First-principles data

We ran HSE06 ΔSCF on r²SCAN geometries on the Br_O defect in corundum (Al2O3) (charge +1, atom: Al with 5 O at 1.75 to 2.10 Å and 1 Br at 2.31 Å, 2.3 Å from the defect) (remark: such values missed their lab check, which had only other elements) and found that its Al 2p core-level shift (CLS) referenced to the ideal bulk crystal is 0.61 eV.